We ran r2SCAN+rVV10 on layered hexagonal (held flat) Al0.75Sc0.25N with O on 12.5% of the anion sites and compensating vacancies on 4.17% of the cation sites (stress-free, one quasi-random Al34Sc12N42O6 cell) and found that its effective number of nearest neighbors of Al is 4.6, its mean interatomic distance from Al to its bonded neighbors is 1.951 Å, its effective number of nearest neighbors of Sc is 4.9, its mean interatomic distance from Sc to its bonded neighbors is 2.098 Å, its effective number of nearest neighbors of N is 4.5 and its mean interatomic distance from N to its bonded neighbors is 1.985 Å.

When zinc blende AlN with Mg on 25% of the cation sites and Si on 25% of the cation sites (stress-free, one quasi-random Al24Mg12Si12N48 cell) is calculated with r2SCAN+rVV10, the effective number of nearest neighbors of Al is 3.8, the mean interatomic distance from Al to its bonded neighbors is 1.885 Å, the effective number of nearest neighbors of Si is 3.9, the mean interatomic distance from Si to its bonded neighbors is 1.768 Å, the effective number of nearest neighbors of Mg is 3.9 and the mean interatomic distance from Mg to its bonded neighbors is 2.025 Å.

When the polar Pca2₁ phase of HfO$_{2}$ with 6.25 cat.% Al and 6.25 cat.% Ta ((001) thin film under 0% biaxial strain, one quasirandom Hf$_{28}$Al$_{2}$Ta$_{2}$O$_{64}$ supercell) is calculated with r2SCAN+rVV10, the effective number of nearest neighbors of Al is 5.7, the mean interatomic distance from Al to its bonded neighbors is 1.960 Å, the effective number of nearest neighbors of Hf is 6.7, the mean interatomic distance from Hf to its bonded neighbors is 2.124 Å, the effective number of nearest neighbors of Ta is 6.6 and the mean interatomic distance from Ta to its bonded neighbors is 2.037 Å.

We ran r2SCAN+rVV10 on Sc-doped wurtzite AlN with Sc on 41.7% of cation sites ((0001) thin film under +2% biaxial strain, one quasirandom Al$_{28}$Sc$_{20}$N$_{48}$ supercell) and found that its effective number of nearest neighbors of Al is 3.9, its mean interatomic distance from Al to its bonded neighbors is 1.923 Å, its effective number of nearest neighbors of Sc is 4.1, its mean interatomic distance from Sc to its bonded neighbors is 2.099 Å, its effective number of nearest neighbors of N is 3.8 and its mean interatomic distance from N to its bonded neighbors is 1.977 Å.

We ran r2SCAN+rVV10 on B1-phase Al$_{0.83}$Sc$_{0.17}$N with In occupying 4.17% of cation sites (fully relaxed Al$_{38}$Sc$_{8}$In$_{2}$N$_{48}$ supercell, one special quasi-random structure) and found that its effective number of nearest neighbors of Al is 5.9, its mean interatomic distance from Al to its bonded neighbors is 2.053 Å, its effective number of nearest neighbors of Sc is 5.9, its mean interatomic distance from Sc to its bonded neighbors is 2.145 Å, its effective number of nearest neighbors of In is 5.9 and its mean interatomic distance from In to its bonded neighbors is 2.166 Å.

When Al-doped m-ZrO$_{2}$ (P21/c), 6.25 cat% Al, with 1.56% compensating O vacancies (polar-phase (001) in-plane lattice, ε$_{∥}$ = 0%, this phase in its lowest-energy epitaxial orientation, single quasirandom Zr$_{30}$Al$_{2}$O$_{63}$ supercell) is calculated with r2SCAN+rVV10, the effective number of nearest neighbors of Al is 5.2, the mean interatomic distance from Al to its bonded neighbors is 1.924 Å, the effective number of nearest neighbors of Zr is 6.6, the mean interatomic distance from Zr to its bonded neighbors is 2.133 Å, the effective number of nearest neighbors of O is 3.3 and the mean interatomic distance from O to its bonded neighbors is 2.119 Å.

We ran r2SCAN+rVV10 on wurtzite Al0.75Sc0.25N with Be on 4.17% of the cation sites and O on 4.17% of the anion sites (stress-free, one quasi-random Al34Sc12Be2N46O2 cell) and found that its effective number of nearest neighbors of Al is 4.0, its mean interatomic distance from Al to its bonded neighbors is 1.895 Å, its effective number of nearest neighbors of Sc is 4.0, its mean interatomic distance from Sc to its bonded neighbors is 2.073 Å, its effective number of nearest neighbors of Be is 3.0 and its mean interatomic distance from Be to its bonded neighbors is 1.712 Å.

We ran r2SCAN+rVV10 on B1-phase Al$_{0.75}$Sc$_{0.25}$N with In occupying 16.7% of cation sites (fully relaxed Al$_{28}$Sc$_{12}$In$_{8}$N$_{48}$ supercell, one special quasi-random structure) and found that its effective number of nearest neighbors of Al is 5.7, its mean interatomic distance from Al to its bonded neighbors is 2.074 Å, its effective number of nearest neighbors of Sc is 5.9, its mean interatomic distance from Sc to its bonded neighbors is 2.187 Å, its effective number of nearest neighbors of In is 5.9 and its mean interatomic distance from In to its bonded neighbors is 2.230 Å.

When zinc blende AlN with Gd on 25% of the cation sites (stress-free, one quasi-random Al36Gd12N48 cell) is calculated with r2SCAN+rVV10, the effective number of nearest neighbors of Al is 4.0, the mean interatomic distance from Al to its bonded neighbors is 1.918 Å, the effective number of nearest neighbors of Gd is 4.0, the mean interatomic distance from Gd to its bonded neighbors is 2.243 Å, the effective number of nearest neighbors of N is 3.5 and the mean interatomic distance from N to its bonded neighbors is 1.943 Å.

We ran r2SCAN+rVV10 on B-doped wurtzite Al$_{0.75}$Sc$_{0.25}$N with B on 8.33% of cation sites ((0001) thin film under -3% biaxial strain, one quasirandom Al$_{32}$Sc$_{12}$B$_{4}$N$_{48}$ supercell) and found that its effective number of nearest neighbors of Al is 4.0, its mean interatomic distance from Al to its bonded neighbors is 1.876 Å, its effective number of nearest neighbors of B is 2.9, its mean interatomic distance from B to its bonded neighbors is 1.500 Å, its effective number of nearest neighbors of Sc is 3.9 and its mean interatomic distance from Sc to its bonded neighbors is 2.047 Å.

We ran r2SCAN+rVV10 on Pca21-phase HfO$_{2}$ doped with 6.25% Al and 3.12% Si (cation-site basis) and containing 1.56% compensating O vacancies (O-site basis) (fully relaxed Hf$_{29}$Al$_{2}$SiO$_{63}$ supercell, one special quasi-random structure) and found that its effective number of nearest neighbors of Al is 5.0, its mean interatomic distance from Al to its bonded neighbors is 1.895 Å, its effective number of nearest neighbors of Hf is 6.4, its mean interatomic distance from Hf to its bonded neighbors is 2.118 Å, its effective number of nearest neighbors of Si is 5.8 and its mean interatomic distance from Si to its bonded neighbors is 1.807 Å.

When AlN:Gd (8.33 cat%), layered hexagonal structure with the layers fixed flat (pinned to the wurtzite polymorph's (0001) surface mesh, biaxial in-plane strain of +3%, cation disorder from a single Al$_{44}$Gd$_{4}$N$_{48}$ SQS) is calculated with r2SCAN+rVV10, the effective number of nearest neighbors of Al is 4.0, the mean interatomic distance from Al to its bonded neighbors is 1.899 Å, the effective number of nearest neighbors of Gd is 4.7, the mean interatomic distance from Gd to its bonded neighbors is 2.208 Å, the effective number of nearest neighbors of N is 3.8 and the mean interatomic distance from N to its bonded neighbors is 1.905 Å.